DFT results

crystal & space group & case & method & remark & result \\
\hline
monoclinic CoNiSi$_{2}$Ti$_{2}$ & P2$_{1}$/m & - & GGA-PBEsol & - & density of states N(E) averaged over approximately E$_{F}$ ± 0.4 eV 0.730 states/eV per atom \\
tetragonal Mg$_{2}$O$_{4}$PbSn & I4mm & - & PBE+D3(BJ) & doubtful: the cell is unstable against strain in DFT & C$_{11}$ 184.8 GPa; C$_{12}$ 7.28 GPa; C$_{13}$ 12.81 GPa; C$_{33}$ 17.52 GPa; C$_{44}$ -34.80 GPa \\
LiC & Immm & P substituting for C, 1 in 16 & SCAN & - & total magnetic moment per cell 0.985 μB; largest single-site spin moment (m$_{max}$) 0.135 μB \\
tetragonal As$_{2}$CaNi$_{2}$ & I4/mmm & (100) facet, 4.1 Å thick & LDA & - & density of states N(E) averaged over approximately E$_{F}$ ± 0.2 eV 0.508 states/eV per atom \\
hexagonal Si$_{3}$Ta$_{5}$ & P6$_{3}$/mcm & neutral nitrogen interstitial, 32-atom simulation cell, Ta-rich chemical potentials & PET-OMat-S (machine-learned potential) & - & E$_{f}$ -2.79 eV \\
rhombohedral perovskite Br$_{3}$CsGe & - & (11$\bar{2}$0) facet, 16.0 Å thick & PBE+D3 & doubtful: it includes the strain energy of another functional's geometry & γ$_{surf}$ 0.19 J/m² \\
rhombohedral ordered KCl$_{0.5}$Br$_{0.5}$ & R$\bar{3}$m & substitutional selenium impurity at the chlorine site, 25% Se doping & LDA & - & total magnetic moment per cell 1 μB; largest single-site spin moment (m$_{max}$) 0.473 μB \\
Hf3TiO8 & I-42m & neutral O vacancy (4-fold site), 24-atom cell, from the pure elements & MACE-MPA-0+D3(BJ) (machine-learned potential) & - & E$_{f}$ 5.24 eV \\
GeSb2Se2Te2 & R3m & - & LDA & - & harmonic average of the effective mass of holes over crystal directions 0.244 m0 \\
rhombohedral LuRbSe$_{2}$ & R$\bar{3}$m & (11$\bar{2}$0) facet, 4.2 Å thick & GGA-PBE & - & γ$_{surf}$ 0.31 J/m² \\
trigonal PtS$_{2}$Se$_{2}$Zr & P3m1 & neutral selenium-on-sulfur antisite (next to 3 Zr), calculated in a cell of 24 atoms & r²SCAN+D3(BJ) & - & density of states N(E) averaged over approximately E$_{F}$ ± 0.4 eV 0.081 states/eV per atom \\
monoclinic GaIn$_{3}$S$_{2}$Se$_{2}$ & Pm & - & PBE+D3 & - & harmonic average of the effective mass of holes over crystal directions 0.199 m0 \\